{"formula": "Cr2 O9 P2 Zn1", "sg": "Pnma", "xc": "r²SCAN+U", "shear modulus [GPa]": 49.7, "Young's modulus [GPa]": 127, "Poisson ratio": 0.28, "density [g/cm³]": 4.02, "hydrostatic bulk modulus [GPa]": 76.1, "universal anisotropy index": 2.1}
{"formula": "Ca1 Mg4 Sn3", "sg": "P4/mmm", "xc": "DFT (r2SCAN)", "interband ε2 (3 eV)": 28, "interband ε2 (5 eV)": 4.7}
{"formula": "Ag3 Hf1 Te8 Y3", "sg": "R-3m", "xc": "r²SCAN+rVV10", "energy above hull [meV/atom]": 71, "cohesive energy [eV/atom]": 4.28, "density [g/cm³]": 6.58, "formation energy with spin-orbit coupling [eV/atom]": -0.983}
{"formula": "Ca2 Pd3 Sb4 Ti1", "sg": "P-4m2", "xc": "DFT (r2SCAN)", "volume [Å³/atom]": 22.9}
{"formula": "Au6 Cu1", "sg": "P4/mmm", "xc": "DFT (r2SCAN)", "plasma frequency [eV]": 5.86, "rms Fermi velocity [×10⁵ m/s]": 10.2, "resistivity times mean free path [×10⁻¹⁶ Ω m²]": 15.8, "lowest plasma frequency [eV]": 5.84, "highest plasma frequency [eV]": 5.90, "resistivity times mean free path along best axis [×10⁻¹⁶ Ω m²]": 15.2}
{"formula": "C2 Ge1 Mo4 Sn1", "sg": "P-6m2", "xc": "DFT (r2SCAN)", "field gradient Vzz (Sn) [×10²¹ V/m²]": -27.3, "field gradient's asymmetry (Sn)": 0.00, "field gradient Vzz (Ge) [×10²¹ V/m²]": -13.2, "field gradient's asymmetry (Ge)": 0.00, "quadrupole coupling size (Ge) [MHz]": 62.6, "highest NQR line (Ge) [MHz]": 10.4}
{"formula": "Ag5 Mg4 Pd1", "sg": "C2/m", "xc": "DFT (r2SCAN)", "volume [Å³/atom]": 17.4}
{"formula": "CrB-type LaGa", "xc": "DFT (r2SCAN)", "states at the Fermi level [per eV per atom]": 0.65}
{"formula": "Co1 Ga1 Mn1 O4", "sg": "P4122", "xc": "DFT (r2SCAN)", "mean spins with what they induce (Co) [μB]": 2.96, "mean spins with what they induce (Mn) [μB]": 3.95}
{"formula": "dihydroxyaluminum sodium carbonate (NaAl(CO3)(OH)2)", "sg": "Imma", "xc": "DFT (r2SCAN)", "gap slope with pressure [meV/GPa]": 112, "calculated gap slope with log volume [eV]": -6.51, "hydrostatic bulk modulus [GPa]": 58.3}
{"formula": "strontium metavanadate (SrV2O6)", "sg": "C2/m", "xc": "hybrid DFT (HSE06)", "calculated band gap [eV]": 4.57}
{"formula": "Br2 Cr1 Fe1 O2", "sg": "Pmm2", "xc": "r²SCAN+U+rVV10", "other spins edge below the valence band top [eV]": 0.26, "other spins edge above the conduction band bottom [eV]": 0.05}
{"formula": "Sr2Au3", "sg": "R-3m", "xc": "DFT (r2SCAN)", "volume [Å³/atom]": 28.3}
{"formula": "As1 S1 Sc2", "sg": "P63/mmc", "xc": "DFT (r2SCAN)", "wavelength (dip in reflectance) [nm]": 700, "reflectance (dip in reflectance) [%]": 27}
{"formula": "LaPt3Si2", "sg": "C2/m", "xc": "DFT (r2SCAN)", "elastic constant (C44) [GPa]": 41.0, "elastic constant (C55) [GPa]": 78.9, "elastic constant (C66) [GPa]": 61.4, "elastic constant (C15) [GPa]": -20.1, "elastic constant (C25) [GPa]": 1.0, "elastic constant (C35) [GPa]": -1.2}
{"formula": "Mg2 Si2 Y1", "sg": "I4/mmm", "xc": "DFT (r2SCAN)", "electrons per atom (filled shells, Y 4d)": 2.3, "band centre from the Fermi level (filled shells, Y 4d) [eV]": -2.23, "electrons per atom (filled shells, Si 3p)": 3.6, "band centre from the Fermi level (filled shells, Si 3p) [eV]": -3.12}
{"formula": "In1 Pt2 Sr2", "sg": "Immm", "xc": "DFT (r2SCAN)", "calculated band gap with spin-orbit coupling [eV]": 0.00}
{"formula": "C3 Gd2 Mo2", "sg": "C2/m", "xc": "DFT (r2SCAN)", "elastic constant (C46) [GPa]": -13.2}
{"formula": "Cl6 Cs2 Pb1 Zn1", "sg": "Fm-3m", "xc": "r²SCAN+rVV10", "electrons per atom (filled shells, Cs 5p)": 6.0, "band centre from the valence band top (filled shells, Cs 5p) [eV]": -6.87, "electrons per atom (filled shells, Pb 6s)": 1.9, "band centre from the valence band top (filled shells, Pb 6s) [eV]": -6.15, "electrons per atom (filled shells, Pb 6p)": 1.3, "electrons per atom (filled shells, Zn 3d)": 10}
{"formula": "LiAgIn2Te4", "sg": "I-42m", "xc": "r²SCAN+rVV10", "volume [Å³/atom]": 32.8}
{"formula": "I6 O18 Ti1 Tl2", "sg": "R-3", "xc": "DFT (r2SCAN)", "electrons per atom (filled shells, I 5p)": 2.2, "band centre from the valence band top (filled shells, I 5p) [eV]": -5.16, "electrons per atom (filled shells, O 2p)": 4.9, "band centre from the valence band top (filled shells, O 2p) [eV]": -2.45}
{"formula": "F7 Tl3 V2", "sg": "I4/mmm", "xc": "r²SCAN+U shifted to the HSE06 gap", "refractive index at long wavelengths": 1.86, "electronic permittivity": 3.45, "refractive index at 589 nm": 1.93, "birefringence at long wavelengths": 0.009, "birefringence at 589 nm": 0.037, "onset of direct absorption at 1 per μm [eV]": 2.27}
{"formula": "Ge4 Ir3", "sg": "C2/m", "xc": "DFT (r2SCAN)", "interband ε2 (0.5 eV)": 23, "interband ε2 (0.75 eV)": 18, "interband ε2 (1 eV)": 15, "interband ε2 (1.25 eV)": 11, "interband ε2 (1.5 eV)": 10, "interband ε2 (2 eV)": 14}
{"formula": "Ra2Sr2Sb2O", "sg": "I4/mmm", "xc": "r²SCAN + SOC", "r2SCAN gap with the coupling [eV]": 0.64}